Simulation summary

Formula, Symmetry, System, Method, Remark, Result
Ru4HfTaSi4, "P4/mmm, No. 123", -, WC, -, average DOS within approximately ±0.2 eV of the Fermi level 0.563 states/eV per atom
ordered Hf0.5Ti0.5Si, "Pmc21, No. 26", +2.4% uniaxial strain along [100], optB88-vdW, -, average DOS within approximately ±0.2 eV of the Fermi level 0.265 states/eV per atom
beta-tin, -, -, DFT (PBE), -, average DOS within approximately ±0.2 eV of the Fermi level 0.500 states/eV per atom; mean carrier speed at the Fermi energy 12.35 10⁵ m/s
Mn3Fe4Co, "C2/m, No. 12", -, RPBE, doubtful, average DOS within approximately ±0.2 eV of the Fermi level 0.920 states/eV per atom; spin polarisation in the vicinity of the Fermi level 46.99 %; maximum site-projected spin moment 2.367 μ_B
germanium-IV, -, at 2.5 GPa, DFT (PBEsol), -, average DOS within approximately ±0.2 eV of the Fermi level 0.205 states/eV per atom
SbVS4, -, two-dimensional structure, DFT-LDA, -, average DOS within approximately ±0.2 eV of the Fermi level 0.350 states/eV per atom; maximum site-projected spin moment 0.000 μ_B
SnWS2Se2, P2/m, at 4 GPa, DFT-LDA, -, average DOS within approximately ±0.2 eV of the Fermi level 0.429 states/eV per atom
FePt2Ni, "P4/mmm, No. 123", +0.75% shear strain between [100] and [001], optB86b-vdW, -, average DOS within approximately ±0.2 eV of the Fermi level 0.905 states/eV per atom; mean carrier speed at the Fermi energy 3.388 10⁵ m/s; spin polarisation in the vicinity of the Fermi level -54.11 %; maximum site-projected spin moment 3.103 μ_B; strain energy 0.280 meV per atom; shearing stress (τ) 0.885 GPa
TiNbN2, "P4/mmm, No. 123", +1% uniaxial strain along [100], DFT (PBE), -, "average DOS within approximately ±0.2 eV of the Fermi level 0.476 states/eV per atom; mean carrier speed at the Fermi energy 7.663 10⁵ m/s; σ (uniaxial, tension positive) 2.753 GPa"
TiSSe, -, sheet, DFT (PBEsol), -, average DOS within approximately ±0.2 eV of the Fermi level 0.268 states/eV per atom
AgAl, "P-6m2, No. 187", -, r2SCAN meta-GGA, -, average DOS within approximately ±0.2 eV of the Fermi level 0.210 states/eV per atom; mean carrier speed at the Fermi energy 10.75 10⁵ m/s
BiPbGeTaO6, "F-43m, No. 216", -, DFT (PBE), doubtful, average DOS within approximately ±0.2 eV of the Fermi level 0.081 states/eV per atom